Simulation summary

compound & system & method & remark & standard electrode potential vs SHE [V] \\
\hline
aqueous half-reaction [Ru(C3H4N2)(H2O)5]³⁺ + e⁻ ⇌ [Ru(C3H4N2)(H2O)5]²⁺ & ligand, in any protonation state: imidazole & ωB97M-V/SMD//B3LYP-D4 with 12 explicit outer waters & the method's mean absolute error on like measurements is 0.19 V & 0.41 \\
aqueous half-reaction [Fe(CN)5(H2O)]²⁻ + e⁻ ⇌ [Fe(CN)5(H2O)]³⁻ & ligand, in any protonation state: cyanide & LC-ωPBE-D3(BJ)/SMD//B3LYP-D4 with no outer waters and a literature proton hydration energy & the same calculation in ωB97M-V/SMD missed its lab check; the method's mean absolute error on like measurements is 0.44 V; a species may have a lower form & -0.04 \\
aqueous half-reaction [Cu(C3H5NO2S)(H2O)3] + e⁻ ⇌ [Cu(C3H5NO2S)(H2O)]⁻ + 2 H2O & ligand, in any protonation state: L-cysteinate & r2SCAN-D4/SMD//B3LYP-D4 with no outer waters and a literature proton hydration energy & the same calculation in ωB97M-V/SMD missed its lab check; the method's mean absolute error on like measurements is 0.26 V & -0.36 \\
aqueous ([SnCl3(OH)2(H2O)]⁻ + 2 H⁺)/([SnCl3]⁻ + 3 H2O) half-cell (n = 2) & - & r2SCAN-D4/SMD//B3LYP-D4 with no outer waters & the same calculation in ωB97M-V/SMD missed its lab check; the method's mean absolute error on like measurements is 0.26 V & 0.38 \\
aqueous half-reaction [Cu(NH3)2(H2O)4]²⁺ + e⁻ ⇌ [Cu(NH3)2]⁺ + 4 H2O & - & PBE0-D3(BJ)/SMD//B3LYP-D4 with 12 explicit outer waters & the method's mean absolute error on like measurements is 0.19 V & 0.33 \\
aqueous half-reaction [Mn(NH3)6]³⁺ + e⁻ ⇌ [Mn(NH3)6]²⁺ & - & LC-ωPBE-D3(BJ)/SMD//B3LYP-D4 with no outer waters and a literature proton hydration energy & the same calculation in ωB97M-V/SMD missed its lab check; the method's mean absolute error on like measurements is 0.44 V & 0.91 \\
the aqueous half-reaction [Cu(C2O4)(H2O)4] + e⁻ ⇌ [Cu(C2O4)(H2O)]⁻ + 3 H2O & ligand, in any protonation state: oxalate & LC-ωPBE-D3(BJ)/SMD//B3LYP-D4 with no outer waters and a literature proton hydration energy & the same calculation in ωB97M-V/SMD missed its lab check; the method's mean absolute error on like measurements is 0.44 V & 0.35 \\
the aqueous half-reaction [CeF4(H2O)4] + e⁻ ⇌ [CeF4(H2O)4]⁻ & - & r2SCAN-D4/SMD//B3LYP-D4 with 12 explicit outer waters & the method's mean absolute error on like measurements is 0.30 V; Ce's f orbital was held fixed, which can move it by several kJ/mol & 0.07 \\
aqueous half-reaction [RuF3(H2O)3] + e⁻ ⇌ [RuF3(H2O)3]⁻ & - & ωB97M-V/SMD//B3LYP-D4 with no outer waters and a literature proton hydration energy & this method missed its lab check; the method's mean absolute error on like measurements is 0.49 V & -0.60 \\
the aqueous half-reaction [Cu(C3H4N2)(H2O)4]²⁺ + e⁻ ⇌ [Cu(C3H4N2)(H2O)2]⁺ + 2 H2O & ligand, in any protonation state: imidazole & ωB97M-V/C-PCM//B3LYP-D4 with no outer waters and a literature proton hydration energy & the same calculation in ωB97M-V/SMD missed its lab check & 0.96 \\
aqueous half-reaction [RuOF3(OH)(H2O)] + 2 H⁺ + 2 e⁻ ⇌ [RuF3(OH)(H2O)2] & - & ωB97M-V/C-PCM//B3LYP-D4 with no outer waters & the same calculation in ωB97M-V/SMD missed its lab check & 1.75 \\
aqueous half-reaction [Fe(NH3)2(H2O)4]³⁺ + e⁻ ⇌ [Fe(NH3)2(H2O)4]²⁺ & - & ωB97M-V/SMD//B3LYP-D4 with no outer waters and a literature proton hydration energy & this method missed its lab check; the method's mean absolute error on like measurements is 0.49 V & 1.66 \\
aqueous half-reaction [Ir(OH)2(H2O)4]²⁺ + H⁺ + e⁻ ⇌ [Ir(OH)(H2O)5]²⁺ & - & PBE0-D3(BJ)/SMD//B3LYP-D4 with no outer waters & the same calculation in ωB97M-V/SMD missed its lab check; the method's mean absolute error on like measurements is 0.38 V & 1.07 \\
the aqueous half-reaction [VOCl(OH)(H2O)3]⁺ + H⁺ + e⁻ ⇌ [VOCl(H2O)4]⁺ & - & ωB97M-V/C-PCM//B3LYP-D4 with no outer waters & the same calculation in ωB97M-V/SMD missed its lab check & 1.68 \\
the aqueous half-reaction [Cu(C2H3N3)(H2O)5]²⁺ + e⁻ ⇌ [Cu(C2H3N3)(H2O)2]⁺ + 3 H2O & ligand, in any protonation state: 1,2,3-triazole & ωB97M-V/C-PCM//B3LYP-D4 with no outer waters and a literature proton hydration energy & the same calculation in ωB97M-V/SMD missed its lab check & 0.91 \\
aqueous half-reaction [Cu(C2H4N4)(H2O)5]²⁺ + e⁻ ⇌ [Cu(C2H4N4)(H2O)2]⁺ + 3 H2O & ligand, in any protonation state: 3-amino-1,2,4-triazole & LC-ωPBE-D3(BJ)/SMD//B3LYP-D4 with no outer waters and a literature proton hydration energy & the same calculation in ωB97M-V/SMD missed its lab check; the method's mean absolute error on like measurements is 0.44 V & 0.91 \\
aqueous half-reaction [V(OH)(H2O)5]²⁺ + e⁻ ⇌ [V(OH)(H2O)5]⁺ & - & PBE0-D3(BJ)/SMD//B3LYP-D4 with 12 explicit outer waters & the method's mean absolute error on like measurements is 0.19 V & -0.42 \\
aqueous half-reaction [Ru(C6H5N3)(H2O)5]³⁺ + e⁻ ⇌ [Ru(C6H5N3)(H2O)5]²⁺ & ligand, in any protonation state: benzotriazole & r2SCAN-D4/SMD//B3LYP-D4 with 12 explicit outer waters & the method's mean absolute error on like measurements is 0.30 V; a structure keeps a stray imaginary mode & 0.23 \\
the aqueous half-reaction [MoO(OH)2(H2O)3]⁺ + H⁺ + e⁻ ⇌ [Mo(OH)3(H2O)3]⁺ & - & ωB97M-V/C-PCM//B3LYP-D4 with no outer waters & the same calculation in ωB97M-V/SMD missed its lab check & -0.09 \\
the aqueous half-reaction [Ru(NH3)5(H2O)]³⁺ + e⁻ ⇌ [Ru(NH3)5(H2O)]²⁺ & - & ωB97M-V/C-PCM//B3LYP-D4 with no outer waters and a literature proton hydration energy & the same calculation in ωB97M-V/SMD missed its lab check & 0.72 \\
aqueous half-reaction [Fe(C2H6O7P2)(H2O)5]⁺ + e⁻ ⇌ [Fe(C2H6O7P2)(H2O)4] + H2O & ligand, in any protonation state: 1-hydroxyethane-1,1-diphosphonate & r2SCAN-D4/SMD//B3LYP-D4 with 12 explicit outer waters & the method's mean absolute error on like measurements is 0.30 V & 0.32 \\
aqueous half-reaction [MoOF2(OH)(H2O)2] + e⁻ ⇌ [MoF2(OH)3(H2O)]⁻ & - & LC-ωPBE-D3(BJ)/SMD//B3LYP-D4 with no outer waters and a literature proton hydration energy & the same calculation in ωB97M-V/SMD missed its lab check; the method's mean absolute error on like measurements is 0.44 V; a structure keeps a stray imaginary mode & -0.46 \\
aqueous half-reaction [Cu(C3H3NS)(H2O)5]²⁺ + e⁻ ⇌ [Cu(C3H3NS)(H2O)3]⁺ + 2 H2O & ligand, in any protonation state: thiazole & r2SCAN-D4/SMD//B3LYP-D4 with 12 explicit outer waters & the method's mean absolute error on like measurements is 0.30 V & 0.26 \\
aqueous half-reaction [WO2(OH)2(H2O)2] + H⁺ + e⁻ ⇌ [WO(OH)3(H2O)2] & - & PBE0-D3(BJ)/SMD//B3LYP-D4 with 12 explicit outer waters & the method's mean absolute error on like measurements is 0.19 V & -0.46 \\
aqueous half-reaction [MoOF4(HF)] + H⁺ + e⁻ ⇌ [MoF5(H2O)] & - & ωB97M-V/SMD//B3LYP-D4 with no outer waters & this method missed its lab check; the method's mean absolute error on like measurements is 0.49 V & 0.48 \\
aqueous half-reaction [SnF4(H2O)2] + 2 e⁻ ⇌ [SnF4]²⁻ + 2 H2O & - & PBE0-D3(BJ)/SMD//B3LYP-D4 with 12 explicit outer waters & the method's mean absolute error on like measurements is 0.19 V & -0.07 \\
aqueous half-reaction [Cu(CH4N2O)(H2O)5]²⁺ + e⁻ ⇌ [Cu(CH4N2O)(H2O)2]⁺ + 3 H2O & ligand, in any protonation state: urea & LC-ωPBE-D3(BJ)/SMD//B3LYP-D4 with no outer waters and a literature proton hydration energy & the same calculation in ωB97M-V/SMD missed its lab check; the method's mean absolute error on like measurements is 0.44 V & 0.77 \\
aqueous half-reaction [VO(OH)(H2O)4]²⁺ + H⁺ + e⁻ ⇌ [VO(H2O)5]²⁺ & - & LC-ωPBE-D3(BJ)/SMD//B3LYP-D4 with no outer waters & the same calculation in ωB97M-V/SMD missed its lab check; the method's mean absolute error on like measurements is 0.44 V & 1.84 \\
aqueous half-reaction [Cu(NH2OH)(H2O)5]²⁺ + e⁻ ⇌ [Cu(NH2OH)(H2O)3]⁺ + 2 H2O & ligand, in any protonation state: hydroxylamine & r2SCAN-D4/SMD//B3LYP-D4 with 12 explicit outer waters & the method's mean absolute error on like measurements is 0.30 V & 0.11 \\
the aqueous half-reaction [MoOF5(OH)]²⁻ + e⁻ ⇌ [MoOF5(OH)]³⁻ & - & PBE0-D3(BJ)/SMD//B3LYP-D4 with 12 explicit outer waters & the method's mean absolute error on like measurements is 0.19 V & -0.26 \\
the aqueous half-reaction [FeCl2(H2O)4]⁺ + e⁻ ⇌ [FeCl2(H2O)4] & - & r2SCAN-D4/SMD//B3LYP-D4 with 12 explicit outer waters & the method's mean absolute error on like measurements is 0.30 V & 0.41 \\
the aqueous half-reaction [Cu(OH)2(H2O)3] + H⁺ + e⁻ ⇌ [Cu(OH)(H2O)] + 3 H2O & - & r2SCAN-D4/SMD//B3LYP-D4 with 12 explicit outer waters & the method's mean absolute error on like measurements is 0.30 V & 0.33 \\